DFT results

## Nb2AlC MAX phase (space group P63/mmc), Sr substituting for Nb, 1 in 16
HSE06 hybrid DFT results
density of states within about 0.4 eV of the Fermi level: 0.290 states/eV per atom

## cubic CaCu6O8 (space group Fm-3m), N atom occupying an O lattice site, 1/32 substitution
HSE06 hybrid DFT results
density of states within about 0.4 eV of the Fermi level: 0.329 states/eV per atom

## monoclinic SrCa2Pt9 (space group C2/m)
optB88-vdW results
density of states within about 0.4 eV of the Fermi level: 0.580 states/eV per atom

## tetragonal VPt7Ge2 (space group I4/mmm), Ti atom occupying a vanadium lattice site, 1/5 substitution
r2SCAN meta-GGA results
density of states within about 0.4 eV of the Fermi level: 0.480 states/eV per atom
spin polarisation near the Fermi level: 26.32 %
net spin moment of the cell: 6.419 μB
largest spin moment on one atom: 1.676 μB

## Ta2NbRh2Co7 (space group P4mm)
DFT (PBEsol) results
density of states within about 0.4 eV of the Fermi level: 0.998 states/eV per atom

## Ti6BP2 (space group P-62m), neutral Ti vacancy (12-fold site), 27-atom cell
HSE06 hybrid DFT results
density of states within about 0.4 eV of the Fermi level: 0.429 states/eV per atom

## tetragonal Ca2Pt4GaSi3 (space group P-4m2), neutral Pt antisite on the Si site (5-fold site), 40-site supercell
N12 results
density of states within about 0.4 eV of the Fermi level: 0.491 states/eV per atom

## tetragonal Mn3Co3Ni4 (space group P4mm), Au atom occupying a Ni lattice site (site 4 of 4), x_Au = 25%
r2SCAN meta-GGA results
remark: doubtful: it relaxed to a cell whose proportions differ from the given one's by over 8%
density of states within about 0.4 eV of the Fermi level: 0.680 states/eV per atom
spin polarisation near the Fermi level: -58.15 %
net spin moment of the cell: 19.68 μB
largest spin moment on one atom: 3.885 μB

## tistarite (Ti2O3), Sn atom occupying a Ti lattice site, 1/16 substitution
HISS results
density of states within about 0.4 eV of the Fermi level: 0.075 states/eV per atom

## tetragonal PoSe (space group P4/mmm)
WC results
density of states within about 0.4 eV of the Fermi level: 0.692 states/eV per atom

## HfPo (space group P63/mmc), (11-20) surface, 3.7 Å film
DFT (PBEsol) results
density of states within about 0.4 eV of the Fermi level: 1.466 states/eV per atom

## trigonal Ti2Mo2S7Te (space group P3m1), neutral S-site vacancy (site 4 of 7), 36-site supercell
rVV10 results
density of states within about 0.4 eV of the Fermi level: 0.470 states/eV per atom
spin polarisation near the Fermi level: 11.79 %
largest spin moment on one atom: 0.436 μB